DFT results

formula, symmetry, lab value, functional, ρ_calc [g cm⁻³], energy relative to competing phases [meV per atom], crystal binding energy relative to isolated atoms [eV/atom]
berlinite (AlPO4), P3121, "density = 2.56 g/cm³ (trigonal, single crystal, 298 K)", r²SCAN, 2.62, -81, 5.90